{"compound": "bare (110) face of RuAl", "system": "surface Ru atom (bonded to 6 Al and 4 Ru, and to Si of the adsorbate; 0.1 Å above the adsorbate-free surface's top heavy atom; one of 2 alike) beside intact adsorbed SiH2, θ = 1.00 nm⁻²", "method": "r2SCAN on r2SCAN+rVV10 geometries", "remark": "at best metastable, as a reacted form is lower", "initial-state Bader charge of Ru (no core hole) [e]": -1.86, "net Bader charge of the core-ionized ruthenium atom, core-hole charge included [e]": -1.72}
{"compound": "O(2×2)/Ru(0001) surface with hcp-site O at 1/4 ML coverage", "system": "surface Ru atom (bonded to H and 9 Ru; 1.2 Å below the adsorbate-free surface's top heavy atom) beside the adsorbed product of the step N2H4 → NHNH2* + H* (N2H4 dissociates at a bond to H), θ = 0.99 nm⁻²", "method": "r2SCAN on r2SCAN+rVV10 geometries", "remark": "the product may have lower forms", "initial-state Bader charge of Ru (no core hole) [e]": 0.04, "net Bader charge of the core-ionized ruthenium atom, core-hole charge included [e]": -0.25}